Simulation summary

Task: estimate the r2SCAN result for tetragonal VMo8 (I4/mmm, tetragonal) (+0.8% isotropic strain within the (001) plane).
Answer: D(E) averaged from about 0.2 eV below to about 0.2 eV above EF 0.520 states/eV per atom, elastic strain energy 3.204 meV per atom and direction-averaged in-plane stress σip (positive for tension) 4.134 GPa

Task: estimate the PBEsol+SOC result for orthorhombic Hf2Ti2N (Cmmm, orthorhombic).
Answer: D(E) averaged from about 0.2 eV below to about 0.2 eV above EF 0.743 states/eV per atom

Q: What does PBEsol give for cubic Ba2IrPtSe6 (Fm-3m, cubic)?
A: The D(E) averaged from about 0.2 eV below to about 0.2 eV above EF is 1.082 states/eV per atom.

Task: estimate the r2SCAN result for orthorhombic Ti2PdAgGa4 (Amm2, orthorhombic).
Answer: D(E) averaged from about 0.2 eV below to about 0.2 eV above EF 0.636 states/eV per atom

Q: What does r2SCAN give for monoclinic Mo2TaS6 (C2/m, monoclinic)?
A: The D(E) averaged from about 0.2 eV below to about 0.2 eV above EF is 0.167 states/eV per atom.

Task: estimate the rev-vdW-DF2 result for monoclinic HfVS4 (C2/m, monoclinic) (lattice fixed to that of HfSnS4).
Answer: D(E) averaged from about 0.2 eV below to about 0.2 eV above EF 0.736 states/eV per atom, spin polarization near the Fermi level 91.85 % and largest local magnetic moment (spin contribution) 1.170 Bohr magnetons

Q: What does PBEsol+U give for tetragonal Sc2Ir3PdSi4 (P-4m2, tetragonal) (lattice fixed to that of La2Ir3PdSi4)?
A: The D(E) averaged from about 0.2 eV below to about 0.2 eV above EF is 0.556 states/eV per atom.

Task: estimate the optB88-vdW result for YPd6Sb (P4/mmm).
Answer: D(E) averaged from about 0.2 eV below to about 0.2 eV above EF 0.452 states/eV per atom

Task: estimate the rev-vdW-DF2 result for monoclinic TaPt2S3Se3 (Cm, monoclinic) ((100) in-plane biaxial strain of +3.6%, no out-of-plane cell relaxation).
Answer: D(E) averaged from about 0.2 eV below to about 0.2 eV above EF 0.543 states/eV per atom, elastic strain energy 21.21 meV per atom and direction-averaged in-plane stress σip (positive for tension) 4.280 GPa

Q: What does mBEEF give for epsilon-Fe2N-type ditungsten carbide (+2% isotropic strain within the (11-20) plane)?
A: The D(E) averaged from about 0.2 eV below to about 0.2 eV above EF is 0.568 states/eV per atom, the elastic strain energy is 18.39 meV per atom and the direction-averaged in-plane stress σip (positive for tension) is 11.65 GPa.

Task: estimate the PBEsol result for hexagonal Sc3RuGa3Ge2 (P-62m, hexagonal).
Answer: D(E) averaged from about 0.2 eV below to about 0.2 eV above EF 0.300 states/eV per atom

Task: estimate the HSE06 result for orthorhombic RuCoNiCu2Al5 (Amm2, orthorhombic) (ε_[001] = -2.4%, uniaxial).
Answer: D(E) averaged from about 0.2 eV below to about 0.2 eV above EF 0.195 states/eV per atom, spin polarization near the Fermi level 12.82 % and largest local magnetic moment (spin contribution) 1.353 Bohr magnetons